First-principles data

crystal	symmetry	system	method	remark	E_form [eV]
Si7C	C2/m	neutral vacancy on the Si sublattice (V_Si) (site 1 of 7), 32-atom cell, Si-rich	PBE	doubtful: it includes the strain energy of another functional's geometry	1.7
Ge3SSeTe	Cm	neutral Te-on-S antisite defect (Te_S), under -1.5% of biaxial strain in the (11-20) plane, 24-atom cell, from the pure elements	PET-OMat-S (machine-learned potential)	-	0.4
wurtzite aluminum nitride	-	neutral N self-interstitial (N_i), under -0.5% of biaxial strain in the (0001) plane, 36-atom cell, N-rich	PBEsol+D3	doubtful: it includes the strain energy of another functional's geometry	4.4
Sb3AsSe3	R3m	neutral vacancy on the As sublattice (V_As), 28-atom cell, from the pure elements	PBEsol	-	1.3